Calculated properties

Within r²SCAN+rVV10, a (001) rs-MgO/rs-BeO SL (3/1 cation-layer stacking, stress-free) (remark: not checked against measurements) is found to have an energy relative to 0.75 rock-salt MgO + 0.25 wurtzite BeO of 300.2 meV per formula unit.